Formula & Symmetry & System & Method & Remark & Result \\
\hline
Na2AcBiSe4 & P2/m & - & r2SCAN & - & unit cell dimension a 7.452 Å; lattice constant b 4.362 Å; unit-cell parameter c 7.523 Å \\
LaAu9Zn3 & P-1 & - & r2SCAN & - & unit cell dimension a 5.357 Å; lattice constant b 6.914 Å; unit-cell parameter c 7.238 Å \\
La$_{4}$MgRu & #216 & platinum at the ruthenium position, 1 in every 4 substituted & r2SCAN & - & unit cell dimension a 14.38 Å; doped-site bond distance d$_{avg}$, averaged over the 6 nearest neighbours 3.017 Å; relative change in volume per atom 1.327 % \\
CNNb$_{2}$ & #156 & - & r2SCAN & - & unit cell dimension a 3.125 Å; unit-cell parameter c 10.60 Å; mass density 7.846 g/cm³; avg. NN distance r$_{NN}$ 2.203 Å; shortest interatomic distance d$_{min}$ 2.177 Å \\
NiMn & P2/m & - & PBEsol & doubtful & unit cell dimension a 4.300 Å; lattice constant b 2.492 Å; unit-cell parameter c 6.068 Å; mass density 8.706 g/cm³; avg. NN distance r$_{NN}$ 2.463 Å; mean separation ⟨d⟩ between manganese and its 12 closest neighbors 2.484 Å \\
AuCo$_{2}$Zr$_{3}$ & #123 & - & r2SCAN & - & unit cell dimension a 3.193 Å; unit-cell parameter c 10.38 Å; mass density 9.230 g/cm³; avg. NN distance r$_{NN}$ 2.811 Å; mean separation ⟨d⟩ between gold and its 12 closest neighbors 3.056 Å \\
β-Ga2Se3 & Cc & Ni substituting for Ga (site 2 of 2), 1 in 12 & r2SCAN & - & unit cell dimension a 6.712 Å; lattice constant b 11.74 Å; unit-cell parameter c 6.674 Å; doped-site bond distance d$_{avg}$, averaged over the 4 nearest neighbours 2.355 Å; relative change in volume per atom -1.087 % \\
Cu$_{6}$TaTi$_{2}$ & #191 & - & r2SCAN & - & unit cell dimension a 7.313 Å; unit-cell parameter c 2.558 Å; mass density 9.221 g/cm³; avg. NN distance r$_{NN}$ 2.464 Å; shortest interatomic distance d$_{min}$ 2.417 Å \\